Computed values

At the r²SCAN level, Ti substituting for Cd in wurtzite CdS (P63mc) (5.56% Ti) shows a lattice parameter a of 4.160 Å, a length of lattice vector c of 6.762 Å and a ΔV/V (per-atom volumes) of -0.238 %.